Crystal & Symmetry & System & Functional & Remark & Result & experimental value \\
\hline
tetragonal ordered LiIn0.5Al0.5Se2 & I-4 & - & r2SCAN meta-GGA & - & one-third of the trace of the high-frequency dielectric tensor 4.976; zero-frequency electronic refractive index (directional average) 2.231; optical anisotropy Δn (ne − no) 0.064 & - \\
monoclinic ordered Na1.5Li0.5SrO2 & Cm & - & SevenNet-0 (machine-learned potential) & - & GH 36.31 GPa; E_Hill 89.63 GPa; maximum phonon frequency at Γ (simulation cell) 440.4 1/cm; E_mix (ref. Na2SrO2 and Li2SrO2, both P-3m1) 16.48 meV per atom; isotropic Poisson ratio (VRH) 0.234; polycrystalline longitudinal sound velocity 5.501 km/s & - \\
tetragonal TiNiIn5 & P4/mmm & - & HSE12 & without LO-TO splitting & top zone-centre optical mode 198 1/cm & - \\
Ca2SnGeSe4 & P2/m & -1.5% biaxial strain in the (001) plane & DD-PBE0 & - & computed minimum direct band gap 1.510 eV & - \\
Sc2HfTe4 & Cmmm & - & GGA-PBEsol & - & average DOS within approximately ±0.2 eV of the Fermi level 0.566 states/eV per atom & - \\
MnSb2 & I4/mcm & - & r2SCAN meta-GGA & - & mean atomic volume 22 Å³ per atom & - \\
orthorhombic ordered Cs0.5Rb0.5NaTiO3 & Amm2 & +1.2% [100] uniaxial strain & GGA-PBEsol & - & static dielectric constant ε0 12 & - \\
MnRuRhGe & F-43m & - & WC & - & average DOS within approximately ±0.2 eV of the Fermi level 0.596 states/eV per atom; avg. Fermi velocity vF 2.318 10⁵ m/s; spin polarisation of the electronic states near the Fermi level 94.43 %; largest on-site spin moment 3.322 μB & - \\
B1 cesium iodide & - & - & GGA-PBEsol & - & GH 4.43 GPa; E_Hill 11.57 GPa; total energy with respect to the CsCl structure type 3.59 meV per atom; isotropic Poisson ratio (VRH) 0.307; polycrystalline longitudinal sound velocity 2.030 km/s & CsI (CsCl structure, Pm-3m): Poisson's ratio = 0.268 (polycrystal, 298 K, Voigt-Reuss-Hill average of single-crystal constants, from single-crystal elastic constants); CsI (CsCl type, Pm-3m): longitudinal speed of sound = 2.225 km/s (286 K, Hill average of single-crystal elastic constants, ultrasonic pulse); CsI (cubic, Pm-3m): shear modulus = 7.1 GPa (polycrystal, 293 K), Young's modulus = 18 GPa (293 K, polycrystal average from single-crystal data) \\
In2Ga2PAs3 & P3m1 & +3.6% uniaxial strain along [0001], other dimensions held & PET-OMAD-S (machine-learned potential) & - & lowest ω_opt(Γ) (< 0 if imaginary) 37.01 1/cm & - \\
trigonal MgCd5S2Te4 & P3m1 & - & evGW0@PBEsol & - & computed energy band gap 0.9 eV & - \\
tetragonal Ru2Ni3Ag & P4/mmm & - & HSE12s & - & elastic modulus C33 257.6 GPa; elastic modulus C44 108.5 GPa; isotropic Poisson ratio (VRH) 0.314; polycrystalline longitudinal sound velocity 5.460 km/s; polycrystalline transverse sound velocity 2.843 km/s; Debye temperature (elastic) 408.6 K & - \\